Simulation summary

We ran B3LYP-D4/C-PCM with no outer waters on aqueous [WO(O2)(OH)2(H2O)2] (distorted pentagonal bipyramidal, singlet, ligand bound by 2 O; ligand, in any protonation state: peroxide) and found that its W–O(ligand) bond length is 1.948 Å, its W–oxo bond length is 1.716 Å, its W–OH distance is 1.970 Å, its shortest W–O(aqua) bond length is 2.214 Å and its length of the longest tungsten–water bond is 2.359 Å.